Computed values

r²SCAN run on Ga2SSe2 (space group No. 9), Va_Se× (site 1 of 2), pure-element reservoirs, 30-atom supercell finished: energy of formation = 2.9 eV
GGA-PBEsol run on HfZr3NbN5 (space group No. 107), Va_Hf×, pure-element reservoirs, 50-atom supercell (remark: doubtful: the cells may differ in a second way, such as a distortion that only some of them made, so their differences needn't come from the stated change) finished: energy of formation = 2.7 eV
HSE06 run on Zr2RhPt3Si4 (space group No. 115), Va_Si× (site 3 of 3), pure-element reservoirs, 40-atom supercell (remark: doubtful: it includes the strain energy of another functional's geometry) finished: energy of formation = 4.0 eV
GGA-PBEsol run on RuGa2Al6 (space group No. 157), Al_Ga×, pure-element reservoirs, 27-atom supercell finished: energy of formation = 0.3 eV